DFT results

* C-type yttrium oxide, substitutional Al impurity at the Y site paired with a substitutional Ge impurity at the Y site, charge -1, on the Y site with 6 O at 2.25 to 2.33 Å and the Y site with 6 O at 2.28 Å: r2SCAN QTAIM charge of a single Y atom 3.2 Å away from the defect centre 2.21 e, QTAIM charge of a single O atom 3.2 Å away from the defect centre -1.43 e, QTAIM charge of a single O atom 3.5 Å away from the defect centre -1.43 e, QTAIM charge of a single O atom 3.7 Å away from the defect centre -1.56 e, QTAIM charge of a single O atom 3.8 Å away from the defect centre -1.43 e, QTAIM charge of a single O atom 4.4 Å away from the defect centre -1.42 e
* an extra Y atom in amorphous Ta39Al14N47, relaxed from the largest voids, mean over sites: r2SCAN (remark: a learned potential made the glass) q$_{Bader}$(Y) at the energy minimum 1.85 e, Bader volume of Y at rest 13.3 Å³, local moment on the Y atom at its resting site 0 μ_B, nearest-neighbor distance of Y in the relaxed structure 2.31 Å
* Rh in Fm-3m, cleavage through a sheet of Y on Rh sites in the (111) plane, 4.0 Y per nm² or 1 per 4 primitive cells of the plane, neutral cell, cut between atomic planes 2.19 Å apart, with Y on the relaxed surface after cleaving: r2SCAN (remark: r2SCAN probably overstates the clean faces' magnetism) partial charge on yttrium from Bader analysis 1.65 e, nearest Y–Rh separation 2.784 Å, z(Y) − z(topmost host atom) 0.73 Å
* Ti$_{2}$CN in I4$_{1}$/amd, substitutional Y impurity at the Ti site, an ordered alloy: r2SCAN partial charge on yttrium from Bader analysis 1.77 e, μ(Y) 0 μ_B, defect relaxation volume 10.3 Å³, nearest Y–N separation 2.24 Å, nearest Y–C separation 2.26 Å
* Ti2AlC in P63/mmc, Y migration by the vacancy mechanism, on Al's site, paired with a vacancy of Al: r2SCAN Bader charge on Y at the saddle point 0.64 e, m_Y at the TS 0 μ_B, relaxation volume ΔV$_{rel}$ at the transition state 10.0 Å³, closest Y-Ti contact in the saddle-point configuration 2.65 Å, closest Y-Al contact in the saddle-point configuration 3.00 Å
* ordered Hf$_{0.5}$Zr$_{0.5}$O$_{2}$ in Pc, substitutional C impurity at the O site paired with a substitutional Y impurity at the Zr site, polar orthorhombic phase, Hf and Zr in alternate (001) planes, charge -1, on the O site with 2 Hf at 2.13 to 2.25 Å and 2 Zr at 2.13 to 2.26 Å, atom: Y with 7 O at 2.21 to 2.92 Å and 1 C at 2.45 Å, part of the defect: r2SCAN ground-state partial charge on yttrium from Bader analysis 2.21 e
* Cu in Fm-3m, Y migration by the vacancy mechanism, on Cu's site, paired with a vacancy of Cu: r2SCAN Bader charge on Y at the saddle point 1.57 e, m_Y at the TS 0 μ_B, relaxation volume ΔV$_{rel}$ at the transition state 13.7 Å³, closest Y-Cu contact in the saddle-point configuration 2.62 Å
* monoclinic zirconia in P2$_{1}$/c, substitutional C impurity at the O site paired with a substitutional Y impurity at the Zr site, charge -1, on the O site with 4 Zr at 2.15 to 2.27 Å, atom: Y with 6 O at 2.19 to 2.37 Å and 1 C at 2.44 Å, part of the defect: r2SCAN ground-state partial charge on yttrium from Bader analysis 2.19 e